First-principles data

Ca on Al's site next to Ga on Al's site in α-Al2O3 (R-3c) (charge 0, spin 1/2, about C1 symmetry, nucleus: Al with 6 O at 1.85 to 1.97 Å, 1.87 Å from the atom with the most spin) was studied in DFT-HSE06 (remark: the isotropic part lacks core polarization), where its principal ²⁷Al hyperfine value (smallest in size) equals -12.6 MHz, its principal ²⁷Al hyperfine value (middle in size) equals -14.7 MHz and its principal ²⁷Al hyperfine value (largest in size) equals -15.3 MHz. Within DFT-HSE06, molybdenum at the aluminum position in wurtzite AlN (charge +1, spin 1, about C3v symmetry, nucleus: Al with 4 N at 1.86 to 1.92 Å, 3.0 Å from the atom with the most spin, mean of 3 alike) (remark: the isotropic part lacks core polarization) is found to have a principal ²⁷Al hyperfine value (smallest in size) of 13.8 MHz, a principal ²⁷Al hyperfine value (middle in size) of 14.4 MHz and a principal ²⁷Al hyperfine value (largest in size) of 17.2 MHz.